Computed values

With r2SCAN+rVV10, we obtain for C27H24FeN2 in P1 a m$_{e}$* of 5.60 m_0.
Calculations on cubic Fr$_{2}$KErCl$_{6}$ in Fm$\bar{3}$m with r2SCAN+rVV10 yield a m$_{e}$* of 0.39 m_0.
Calculations on trigonal cobalt(II) fluorosulfate (CoS$_{2}$O$_{6}$F$_{2}$) in P$\bar{3}$ with r2SCAN+U+rVV10 yield a m$_{e}$* of 20.00 m_0.
With r2SCAN+rVV10, we obtain for orthorhombic TlAgNpSe$_{3}$ in Cmcm a m$_{e}$* of 4.70 m_0.
Calculations on monoclinic RbKCO$_{3}$ in C2/c with r2SCAN yield a m$_{e}$* of 0.55 m_0.
Calculations on monoclinic Sr$_{6}$NiRu$_{2}$O$_{12}$ in C2/m with r2SCAN+U yield a m$_{e}$* of 38.00 m_0.
With r2SCAN+rVV10, we obtain for K4ZrTe4 in P42/nmc a m$_{e}$* of 3.90 m_0.
With r2SCAN+rVV10, we obtain for monoclinic C$_{14}$H$_{15}$ClO$_{2}$ in P2$_{1}$ a m$_{e}$* of 14.00 m_0.
With r2SCAN, we obtain for monoclinic K$_{5}$Eu$_{2}$Si$_{4}$O$_{13}$F in P2$_{1}$/m a m$_{e}$* of 43.00 m_0.
Calculations on triclinic rhenium heptafluoride (ReF$_{7}$) in P$\bar{1}$ with r2SCAN+rVV10 yield a m$_{e}$* of 10.00 m_0.
Calculations on LiCoP2O7 in P1 with r2SCAN+U yield a m$_{e}$* of 14.00 m_0.
Calculations on monoclinic Sr$_{2}$N$_{2}$Cl in C2/c with r2SCAN yield a m$_{e}$* of 0.84 m_0.